First-principles data

Crystal  Space group  System  Functional  Remark  Result
vacuum-separated HfO2 (011) slab containing 8 cation planes and constructed from the non-centrosymmetric orthorhombic structure (space group Pca2_1)  -  polar c axis, F⁻ adsorption on the positive face and H⁺ adsorption on the negative face, 1 of each per 37 Å² surface cell  r²SCAN+rVV10  not checked against measurements  Δd_7,8/d_bulk (cation layers counted from the positive-polarization face) -9.8 %
surface reaction CH3C(CH)OH* → CH3C(CH)O* + H* on the Si-terminated MnP-type RhSi(011) surface (axes b < a < c)  -  -  rev-vdW-DF2  -  d(O–H) at the transition state for the bond being cleaved 1.23 angstrom; rigid-slab imaginary frequency at the first-order saddle point, given as a positive number 1157 cm-1; net atomic Bader charges summed over the adsorbate in the transition state -0.97 e; ZPE correction to Ea,fwd -0.16 eV
one Ir atom on suspended single-layer 1H-TaS2 with one O substituting for S on the upper side  -  adatom arriving from the upper side, at its relaxed position, 48-atom periodic layer  rev-vdW-DF2  -  electron work function at the surface on the atom's side 5.83 eV
isolated Rh adatom on Mo(100)  -  -  transition-state theory on r²SCAN+rVV10 with PBEsol's prefactor  this method missed its lab check on barriers; the slab's magnetism may be an artefact  k_hop,2 per path, second-easiest direction (T = 25 °C) 0.00014 s⁻¹; k_hop,2 per path, second-easiest direction (T = 100 °C) 0.25 s⁻¹; k_hop,2 per path, second-easiest direction (T = 250 °C) 1300 s⁻¹; k_hop,2 per path, second-easiest direction (T = 400 °C) 150000 s⁻¹
reaction cod* + O* → cyclo[CCH2CH2CHCHCH2CH2CH]* + OH* on Ir(111)  -  cod: 1,5-cyclooctadiene  harmonic transition-state theory on rev-vdW-DF2  this method missed its lab check on barriers  log10 of the forward rate coefficient in s⁻¹ per surface site at 200 °C, for unit coverages of the reactants 4.2; log10 of the forward rate coefficient in s⁻¹ per surface site at 300 °C, for unit coverages of the reactants 5.8; log10 of the forward rate coefficient in s⁻¹ per surface site at 400 °C, for unit coverages of the reactants 6.9; log10(k_rev/s⁻¹) at 300 °C, per site at unit coverages 4.1
(10-10) LaCl3  -  reaction La* + 3 Cl* + Hacac(g) → La vacancy + LaCl2(acac)(g) + HCl(g) at a top La atom (originally bonded to 8 Cl), 1.96 nm² surface cell  ωB97M-V//r²SCAN+rVV10  r2SCAN+rVV10 missed its lab check on which materials etch  overall reaction energy per atom removed 4.70 eV
RuSi  Pm-3m  Co on Ru's site  DFT (PBEsol)  not checked against measurements; it's magnetic in only some functionals  defect formation energy relative to the lowest-energy Co site at the Ru-rich limit where a native defect becomes spontaneous 0.00 eV; defect formation energy relative to the lowest-energy Co site at the Si-rich limit where a native defect becomes spontaneous 0.00 eV; defect formation energy relative to the lowest-energy Co site, with chemical potentials halfway between their extremes 0.00 eV
amorphous In-Ga-Zn oxide (In:Ga:Zn = 2:1:2)  -  O atom (bonded to 1 In and 3 Zn; 3.32 Å from the defect) at an O vacancy (charge 0; the missing O was bonded to 1 In and 2 Ga; nearest metals Ga at 1.6 Å, Ga at 1.6 Å, In at 2.7 Å, Ga at 3.2 Å and Zn at 3.3 Å)  LAK on r²SCAN geometries  such values missed their lab check; a learned potential made the glass  nuclear quadrupole coupling constant C_Q of ¹⁷O -3.65 MHz
gas-phase reaction SiCl3(CH2CH2CH3) + SiH3NHSiH3 → SiCl2(N(SiH3)2)(CH2CH2CH3) + HCl  -  second reactant: a molecular model of an imide bridge; surface modeled: silicon nitride  transition-state theory with Eckart tunneling on r²SCAN-D4//ωB97X-D3(BJ)  not checked against measurements; part of the path wasn't followed, so the barrier may be higher  log10 rate constant (cm3 molecule-1 s-1, 100 °C, high-P limit) -27.3; log10 rate constant (cm3 molecule-1 s-1, 200 °C, high-P limit) -25.0; log10 rate constant (cm3 molecule-1 s-1, 300 °C, high-P limit) -23.5; log10 rate constant (cm3 molecule-1 s-1, 400 °C, high-P limit) -22.4
an N vacancy near the interface of SiO2 on GaN(1-100)  -  0.6 Å into the GaN from interface 2, at a site bonded to 3 Ga + 1 Si  TASK  one site in one model; the defect moves or rebonds away from this site; the same calculation in HSE06 missed its lab check  defect transition level (+1/-1) above EV of GaN 2.52 eV
NiAl  Pm-3m  O interstitial migration  PBEsol on rescaled r²SCAN geometries  not checked against measurements  classical energy barrier to three-dimensional migration (no ZPE) 0.12 eV; migration energy Em for three-dimensional diffusion including r2SCAN ZPE 0.09 eV
zincblende GeSi  -  Na at an interstitial site (Na(i))  DD-RSH-CAM  a lower state may be missing; this method missed its lab check  q_max (stable charge states) 1 e; lowest thermodynamically stable charge state 0.00 e
ZrO2  Pca21  Pt at an interstitial site (Pt(i))  r²SCAN with HSE06 band edges  a lower state may be missing  no-phonon line energy for electron trapping by the defect in charge state +1 2.75 eV; reorganisation energy λ for electron capture by a centre of charge +1 1.33 eV; average phonon energy for electron capture in charge state +1 55 meV; lower limit on the Huang–Rhys factor for electron capture by a center of charge +1 24.3; classical electron capture barrier for charge state +1 0.38 eV; emission bandwidth at room temperature for electron capture by a center of charge +1 0.72 eV
scission of a free H2O2 molecule yielding two separate OH fragments  -  parent molecule: hydrogen peroxide  CCSD(T)//ωB97X-D3(BJ)  not checked against measurements  bond dissociation energy at 0 K 2.04 eV
bare Ru(0001)  -  reaction Ru(tmm)(CO)3 → C7H5O3Ru* + H* (by C-H scission; Ru(tmm)(CO)3 = tricarbonyl(trimethylenemethane)ruthenium) at a full inhibitor layer of bis(dimethylamino)dimethylsilane (bound by SiMe2(NMe2)2 → SiC6H17N2* + ½ H2; 1.9 per nm²), 1.57 nm² cell, gas at 10 Pa  transition-state theory on rev-vdW-DF2//r²SCAN+rVV10  not checked against measurements; an unconfirmed saddle; the inhibitors move aside, over an unknown barrier; with estimated vibrations  kB T² d ln k/dT for the reaction from the adsorbed state at 250 °C 0.92 eV; lg(k/s⁻¹) for the reaction starting from the adsorbed state, 250 °C 3.5; log10 of the backward rate constant (s⁻¹) at 250 °C 6.5; log10 of the reactive sticking probability at 250 °C -11.3
wurtzite ZnO  P63mc  complex of interstitial Zn and a N-for-O substitution (Zn(i)–N(O)), charge +2, spin 1/2, about C1 symmetry, nucleus: O with 4 Zn at 1.94 to 1.99 Å, 3.18 Å from the atom with the most spin  HSE06 hybrid DFT  -  smallest-magnitude principal value of the ¹⁷O hyperfine tensor -2.09 MHz; intermediate-magnitude principal value of the ¹⁷O hyperfine tensor -2.23 MHz; oxygen-17 hyperfine interaction tensor eigenvalue farthest from zero -26.4 MHz; A_iso^core(¹⁷O) 6.93 MHz